Simulation summary

| formula | system | functional | remark | min. d(I–Ru), adsorbate I to surface Ru [Å] | min. d(Hf–O), adsorbate Hf to surface O [Å] | largest Hf-I bond length change, adsorbed minus free molecule [Å] |
|---|---|---|---|---|---|---|
| adsorbed HfI$_{4}$ on clean RuO$_{2}$(110) | molecularly adsorbed at 0.85 per nm² | r2SCAN+rVV10 | the slab's magnetism is unchecked; the slab's magnetism is probably much exaggerated; at best metastable, as a reacted form is lower in r2SCAN+rVV10 | 2.73 | 2.06 | 0.431 |